{"compound": "beta-Ga2O3", "space_group": "C2/m", "system": "P_O center, on the O site with 4 Ga neighbours at a mean 2.01 Å, and after taking an electron on the O site with 3 Ga neighbours at a mean 1.87 Å, net spin 0 μB at charge +7 and 1 μB at charge +6", "method": "DD-r2SCAN", "remark": "it has rearranged away from the named sites; the same atoms are lower as another defect; one charge is never the lowest (negative U); an unsure charge correction; one vibration describes it poorly; such values missed their lab check", "Huang–Rhys factor S for relaxation in charge state +7 from the geometry of charge state +6": 74, "effective phonon energy ħΩ in charge state +7, along the +7/+6 configuration coordinate [meV]": 33, "effective phonon energy ħΩ in charge state +6, along the +7/+6 configuration coordinate [meV]": 29}